Simulation summary

Ta₄RhCo (space group P4/mcc) / DFT (PBEsol) / bulk modulus B_0 241 GPa
Ni₃Au₂CuSn₆ (space group P3̄1m) / SevenNet-l3i5 (machine-learned potential) / bulk modulus B_0 90 GPa
Mn₄CuAl₅ (space group P4/mmm) / DFT (PBEsol) / bulk modulus B_0 143 GPa
Ga₂Al₂NP₃ (space group P3m1) / SevenNet-l3i5+D3(BJ) (machine-learned potential) / bulk modulus B_0 91 GPa
CaPbTeS (space group P4/mmm) / MACE-MPA-0 (machine-learned potential) / bulk modulus B_0 45 GPa
Ca2ZnCu11Ge4 (space group I4/mmm) / DFT (PBEsol) / bulk modulus B_0 105 GPa
CuInSn (space group F4̄3m) / DFT (PBEsol) / bulk modulus B_0 74 GPa
Ba₅As₂ (space group C2/c) / SevenNet-l3i5 (machine-learned potential) / bulk modulus B_0 15 GPa
Zr4AsN3 (space group Pm-3m) / PET-OMAD-S (machine-learned potential) / bulk modulus B_0 189 GPa
Nb4WC2N3 (space group P3m1) / PET-OMat-S (machine-learned potential) / bulk modulus B_0 298 GPa
Co₃RhTe₄Br₄ (space group R3m) / rVV10 / bulk modulus B_0 36 GPa
Ca₂RhAl₃ (space group P6₃/mmc) / PET-OMat-S (machine-learned potential) / bulk modulus B_0 67 GPa
Co₂Pd₃Ni₂ (space group R3m) / SevenNet-l3i5 (machine-learned potential) / bulk modulus B_0 191 GPa
Ru₆CuRhAl₁₆ (space group C2/m) / MACE-MPA-0 (machine-learned potential) / bulk modulus B_0 158 GPa
Pd4S (space group P-421c) / SevenNet-l3i5 (machine-learned potential) / bulk modulus B_0 143 GPa
Ga2TeSe4 (space group C2/m) / HSE06+D3(BJ) / bulk modulus B_0 28 GPa